DFT results

According to HSE06 ΔSCF on r2SCAN geometries, a Ga atom (neighbours O at 1.84, 1.86 and 1.96 Å; H at 1.58 Å; nearest metal In at 2.80 Å; 1.58 Å from the defect) at an O vacancy holding two H (charge 0; as two H on metals; the missing O was bonded to 2 In and 1 Ga; nearest metals Ga at 1.8 Å, In at 2.3 Å, In at 2.4 Å, Ga at 3.2 Å and Ga at 3.4 Å) in InGaZnO4 in a low-density amorphous state at 5.24 g/cm³ (remark: not checked against measurements; a learned potential made the glass) has a Ga 2p binding energy relative to the average for gallium in the defect-free film of -0.10 eV.